Calculations on a silicon dangling bond back-bonded to three silicon atoms near the interface of SiO₂ with Si(001) (model #3) (0.8 Å into the Si from interface 2, total charge 0, reaction: Si• + HF → Si-F + H) with RPBE (remark: one path at one site in one model; not checked against measurements) yield a reaction energy from isolated reactants to isolated products of 0.74 eV.

With HSE06, we obtain for a Si dangling bond backed by two Si and one Ge near the interface of the HfO₂/SiO₂ stack on Si₀.₇₅Ge₀.₂₅(001) strained to Si (0.4 Å into the Si0.75Ge0.25 from interface 1, the upper (001) face of Si0.75Ge0.25 against SiO2, total charge 0, reaction: Si• + HCl → Si-Cl + H) (remark: one path at one site in one model; an end point may not be fully relaxed; not checked against measurements) a reaction energy from isolated reactants to isolated products of 0.51 eV.

With HSE06, we obtain for the (Ge)(O)(Si)Si dangling-bond center, with the DB on the central Si, near the SiO₂/Si₀.₅Ge₀.₅(001) interface (Si₀.₅Ge₀.₅ coherently strained to Si) (0.7 Å into the Si0.5Ge0.5 from interface 2, total charge 0, reaction: Si• + H2 → Si-H + H) (remark: one path at one site in one model; this method missed its lab check) a reaction energy from isolated reactants to isolated products of 1.21 eV.

Calculations on a Ge3≡Ge• dangling bond near the HfO₂/Ge(001) interface (0.7 Å into the Ge from interface 2, the lower (001) face of Ge against HfO2, total charge 0, reaction: Ge• + H2 → Ge-H + H) with HISS (remark: one path at one site in one model; an end point may not be fully relaxed; may include a change elsewhere in the stack; not checked against measurements) yield a reaction energy from isolated reactants to isolated products of 1.32 eV.